Simulation summary

| crystal | system | functional | remark | result |
|---|---|---|---|---|
| a-InGaZnO (In:Ga:Zn = 1:1:2) | O atom (of those within 4 Å) whose 1s level changes most at an O vacancy holding one H (charge -1; with two electrons trapped on metals) | HSE06 on r2SCAN geometries | such values missed their lab check; a learned potential made the glass; most sites may ionize in a larger cell; some sites include a lasting rearrangement of the glass; most sites are probably less stable than at charge +1 | size of the quadrupole coupling C_Q of ¹⁷O (mean over the 3 sites where it's bonded to 1 In, 1 Ga and 2 Zn) 2.63 MHz; size of the quadrupole coupling C_Q of ¹⁷O (mean over the 3 sites where it's bonded to 1 In and 3 Zn) 2.32 MHz; size of the quadrupole coupling C_Q of ¹⁷O (mean over the 4 sites where it's bonded to 3 Zn) 4.81 MHz |
| amorphous InGaZnO4 of low density (4.75 g/cm³) | O atom (of those within 4 Å) whose 1s level changes most at an O vacancy holding one H (charge -1; with two electrons trapped on metals) | HSE06 on r2SCAN geometries | such values missed their lab check; a learned potential made the glass; most sites may ionize in a larger cell; some sites aren't minima in HSE06; some sites include a lasting rearrangement of the glass; most sites are probably less stable than at charge +1 | size of the quadrupole coupling C_Q of ¹⁷O (mean over the 3 sites where it's bonded to 2 In, 1 Ga and 1 Zn) 2.61 MHz |
| amorphous indium zinc oxide with an atomic In:Zn ratio of 1:3 | O atom (of those within 4 Å) whose 1s level changes most at an O vacancy holding one H (charge +1) | HSE06 on r2SCAN geometries | such values missed their lab check; a learned potential made the glass; some sites aren't minima in HSE06; some sites include a lasting rearrangement of the glass | size of the quadrupole coupling C_Q of ¹⁷O (mean over 21 sites) 3.00 MHz; size of the quadrupole coupling C_Q of ¹⁷O (lowest of 21 sites) 1.16 MHz; size of the quadrupole coupling C_Q of ¹⁷O (highest of 21 sites) 5.22 MHz; scatter (1σ) of the size of the quadrupole coupling C_Q of ¹⁷O (over 21 sites) 1.06 MHz; size of the quadrupole coupling C_Q of ¹⁷O (mean over the 4 sites where it's bonded to 2 In and 2 Zn) 3.61 MHz; size of the quadrupole coupling C_Q of ¹⁷O (mean over the 10 sites where it's bonded to 1 In and 3 Zn) 2.90 MHz |
| amorphous indium gallium oxide with an atomic In:Ga ratio of 1:5 | O atom (of those within 4 Å) whose 1s level changes most at an O vacancy holding two H (charge 0) | LAK on r2SCAN geometries | such values missed their lab check; a learned potential made the glass; some sites include a lasting rearrangement of the glass | size of the quadrupole coupling C_Q of ¹⁷O (mean over 8 sites) 3.58 MHz; size of the quadrupole coupling C_Q of ¹⁷O (lowest of 8 sites) 1.70 MHz; size of the quadrupole coupling C_Q of ¹⁷O (highest of 8 sites) 5.10 MHz; scatter (1σ) of the size of the quadrupole coupling C_Q of ¹⁷O (over 8 sites) 1.38 MHz |
| amorphous indium zinc oxide with an atomic In:Zn ratio of 1:5 | hydroxyl's O at interstitial H (charge -1; with two electrons trapped on metals) | LAK on r2SCAN geometries | such values missed their lab check; a learned potential made the glass; most sites may ionize in a larger cell; some sites include a lasting rearrangement of the glass; most sites are probably less stable than at charge +1 | size of the quadrupole coupling C_Q of ¹⁷O (mean over 24 sites) 5.21 MHz; size of the quadrupole coupling C_Q of ¹⁷O (lowest of 24 sites) 3.31 MHz; size of the quadrupole coupling C_Q of ¹⁷O (highest of 24 sites) 7.35 MHz; scatter (1σ) of the size of the quadrupole coupling C_Q of ¹⁷O (over 24 sites) 1.12 MHz; size of the quadrupole coupling C_Q of ¹⁷O (mean over the 8 sites where it's bonded to 1 In and 2 Zn) 4.77 MHz; size of the quadrupole coupling C_Q of ¹⁷O (mean over the 3 sites where it's bonded to 2 Zn) 5.62 MHz |
| amorphous indium zinc oxide with an atomic In:Zn ratio of 1:2 | O atom (of those within 4 Å) whose 1s level changes most at an O vacancy holding one H (charge +1) | r2SCAN meta-GGA | such values missed their lab check; a learned potential made the glass; some sites include a lasting rearrangement of the glass | size of the quadrupole coupling C_Q of ¹⁷O (mean over 21 sites) 3.08 MHz; size of the quadrupole coupling C_Q of ¹⁷O (lowest of 21 sites) 1.20 MHz; size of the quadrupole coupling C_Q of ¹⁷O (highest of 21 sites) 5.63 MHz; scatter (1σ) of the size of the quadrupole coupling C_Q of ¹⁷O (over 21 sites) 1.43 MHz; size of the quadrupole coupling C_Q of ¹⁷O (mean over the 4 sites where it's bonded to 2 In and 1 Zn) 4.91 MHz; size of the quadrupole coupling C_Q of ¹⁷O (mean over the 7 sites where it's bonded to 2 In and 2 Zn) 2.16 MHz |
| a-InGaZnO (In:Ga:Zn = 2:3:1) | hydroxyl's O at interstitial H (charge -1; with two electrons trapped on metals) | r2SCAN meta-GGA | such values missed their lab check; a learned potential made the glass; some sites may ionize in a larger cell; some sites aren't minima in HSE06; some sites include a lasting rearrangement of the glass; most sites are probably less stable than at charge +1 | size of the quadrupole coupling C_Q of ¹⁷O (mean over the 4 sites where it's bonded to 2 In and 1 Zn) 4.64 MHz; size of the quadrupole coupling C_Q of ¹⁷O (mean over the 3 sites where it's bonded to 3 In) 5.22 MHz; size of the quadrupole coupling C_Q of ¹⁷O (mean over the 7 sites where it's bonded to 1 In and 1 Ga) 6.07 MHz; size of the quadrupole coupling C_Q of ¹⁷O (mean over the 3 sites where it's bonded to 1 In and 1 Zn) 5.57 MHz |